Computed values

Ta3V2CN4 (space group P3m1) was studied in DFT (r2SCAN), where its crystal density equals 11.75 g cm⁻³, its mean distance to the closest neighbouring atom equals 2.148 Å, its a equals 2.893 Å, its c-axis length equals 13.90 Å and its average of the 6 shortest interatomic distances from the V site equals 2.121 Å.